Computed values

Compound  System  Functional  Remark  Core-level Zr 3d5/2 binding energy (from the vacuum level of the adsorbate-free surface, calibrated to one measured line) [eV]
hydroxylated monoclinic ZrO<sub>2</sub> (-111) facet with 4.5 μ-OH groups per nm²  surface Zr atom (bonded to 6 O, and to N of the adsorbate; 1.2 Å below the adsorbate-free surface's top heavy atom) beside intact adsorbed SiMe3(NHSiMe3), adsorption density 0.75 nm⁻²  HSE06 ΔSCF on r2SCAN+rVV10 geometries  its lab check passed, but had no case like this; its calibration, in a metal, may not carry over; a bond of the surface opens; less sure for a transition metal in a compound  186.40
α-cristobalite SiO2(101) with 4.9 single silanols per nm²  Zr atom (in C7H11NZr; bonded to N and 5 C, and to 2 O of the surface) of the adsorbed product of the step O-Zr(C5H5)(NMe2)2* + H → O-Zr(C5H5)(NMe2)* + HNMe2 (earlier: ZrCp(NMe2)3 binds at O-H and loses NMe2 as HNMe2), coverage 0.61 per nm²  HSE06 ΔSCF on r2SCAN+rVV10 geometries  its lab check passed, but had no case like this; its calibration, in a metal, may not carry over; the product may have lower forms; about the mean of a spin-split line; less sure for a transition metal in a compound  185.47
hydroxylated α-Al2O3(0001), with 15.3 bridging OH per nm²  Zr atom (bonded to 4 Br, and to 3 O of the surface) of intact adsorbed ZrBr4, coverage 0.73 per nm²  PBEsol ΔSCF on r2SCAN+rVV10 geometries  its lab check passed, but had no case like this; its calibration, in a metal, may not carry over; less sure for a transition metal in a compound  185.93
bare amorphous InGaZnO<sub>4</sub> substrate  Zr atom (in C9H17N2Zr; bonded to 2 N and 5 C, and to O of the surface) of reacted ZrCp(NMe2)3 (split into C9H17N2Zr (on O and Zn) and C2H6N (on Ga)), adsorption density 0.86 nm⁻²  HSE06 ΔSCF on r2SCAN+rVV10 geometries  its lab check passed, but had no case like this; one small patch, and a learned potential made the glass; its calibration, in a metal, may not carry over; other products may be lower; less sure, as electrons probably drifted into a level that the hole pulls down; less sure for a transition metal in a compound  187.58
bare Si(100), with buckled dimers (p(2×2))  Zr atom (bonded to 4 N, and to 2 Si of the surface) of intact adsorbed Zr(NMe2)4, coverage 0.85 per nm²  r2SCAN ΔSCF on r2SCAN+rVV10 geometries  its lab check passed, but had no case like this; its calibration, in a metal, may not carry over; less sure, as electrons probably drifted into a level that the hole pulls down; less sure for a transition metal in a compound  185.72